With PBE+D3, we obtain for CuPt-ordered GaP0.5As0.5 (space group R3m) a formation energy from the elements of -0.41 eV per atom.
With SevenNet-0 (machine-learned potential), we obtain for ZrCoN2 (space group R-3m) (remark: not the ground state; doubtful: it relaxed to a cell whose proportions differ from the given one's by over 8%) a formation energy from the elements of -0.61 eV per atom.
With PET-OMAD-S (machine-learned potential), we obtain for Ge3Si8C (space group Cm) a formation energy from the elements of 0.25 eV per atom.
Calculations on Al3PAsSb (space group Imm2) with PET-MAD-S 1.6 (machine-learned potential) yield a formation energy from the elements of -0.49 eV per atom.
Calculations on copper aluminum diselenide (CuAlSe2) (space group Amm2) with DFT-LDA yield a formation energy from the elements of -0.37 eV per atom.
With GGA-PBEsol, we obtain for Li2BiVO6 (space group R3) a formation energy from the elements of -1.79 eV per atom.
Calculations on Ti3VSi4 (space group Pm) with PET-OMAD-S (machine-learned potential) yield a formation energy from the elements of -0.76 eV per atom.
Calculations on GeSi2C3 (space group Cm) with PET-OMat-S (machine-learned potential) yield a formation energy from the elements of 0.64 eV per atom.
With SCAN, we obtain for Mg2AuCd (space group Fm-3m) a formation energy from the elements of -0.49 eV per atom.
Calculations on Ga2AlPAs2 (space group P3m1) with PBE+SOC (remark: doubtful: it includes the strain energy of another functional's geometry) yield a formation energy from the elements of -0.42 eV per atom.
Calculations on Pb2HfTiO6 (space group Pmm2) with GGA-PBEsol yield a formation energy from the elements of -2.45 eV per atom.
Calculations on PtNi3Ge4 (space group R3) with GGA-PBEsol yield a formation energy from the elements of -0.23 eV per atom.